Simulation summary

aluminum nitride (AlN), Si at an interstitial site (Si_i), q = +2; r2SCAN meta-GGA; Si–N distance to the 3 nearest N neighbors: 1.79 Å; Si–Al distance to the 3 nearest Al neighbors: 2.39 Å; distance from Si to each of its 4th through 6th closest Al neighbors: 2.42 Å